Simulation summary

PBEsol on HSE06 geometries gives Pb on Zr's site in monoclinic ZrO2 (P21/c) (charge -1, spin 1/2, about C1 symmetry, nucleus: Zr with 7 O at 2.00 to 2.28 Å, 3.95 Å from the atom with the most spin) (remark: this charge is never the stable one) a quadrupole interaction constant eQV_zz/h for zirconium-91 of -27.4 MHz and a Voronoi spin population of the atom of 0.011 electrons.

hybrid DFT (HSE06) predicts that S$_{\mathrm{O}}$ in ordered Hf$_{0.5}$Zr$_{0.5}$O$_{2}$ (Pc, monoclinic) (polar orthorhombic phase, Hf and Zr in alternate (001) planes, charge +3, spin 1/2, on the O site with 2 Hf and 1 Zr at a mean 2.11 Å, about C1 symmetry, nucleus: Zr with 7 O at 1.97 to 2.37 Å, 4.38 Å from the atom with the most spin) (remark: this charge is never the stable one) has a quadrupole interaction constant eQV_zz/h for zirconium-91 of 21.5 MHz, a η of 0.05, a Voronoi spin population of the atom of 0.010 electrons, a net s-electron spin within the atom's projector augmented-wave sphere of 0.001 electrons, a p-orbital spin population in the atom's PAW sphere of 0.003 electrons and a d-orbital spin population in the atom's PAW sphere of 0.003 electrons.